Calculated properties

## In4CdSb4Se [R3m]
r2SCAN+rVV10 results
remark: without spin-orbit coupling
calculated band gap: 0.05 eV

## Fe4Zr3Ge4 [Immm]
r²SCAN results
magnetic moment: 0.00 μB per atom

## (331) half-Heusler NiScSb surface [F-43m], spin polarization neglected
r²SCAN results
remark: may be polar
surface energy: 1.69 J/m²

## MgB4 [Pnma]
r²SCAN results
magnetic moment: 0.00 μB per atom